{"compound": "S-for-anion substituted Pca21 HfO2, 3.12% of the anion sites", "system": "stress: 0, cell: Hf32O62S2, polarization switching: homogeneous, path: via tetragonal", "method": "LDA", "remark": "the same calculation in r2SCAN+rVV10 missed its lab check; the tetragonal structure is distorted; real films switch at far lower fields", "intrinsic coercive field from the path's steepest slope (forward) [MV/cm]": 21.2, "intrinsic coercive field from the path's steepest slope (backward) [MV/cm]": 22.4}
{"compound": "Pca2₁ Hf0.25Zr0.75O2 with 12.5% Y on cation sites, compensated by vacancies on 3.12% of O sites", "system": "cell relaxed to zero stress, single Zr21Hf7Y4O62 SQS, all units switched together via the tetragonal structure", "method": "r2SCAN+rVV10", "remark": "this method missed its lab check; a more distorted form of the stress-free polar phase is lower; real films switch at far lower fields", "intrinsic coercive field from the path's steepest slope (forward) [MV/cm]": 7.5, "intrinsic coercive field from the path's steepest slope (backward) [MV/cm]": 7.5}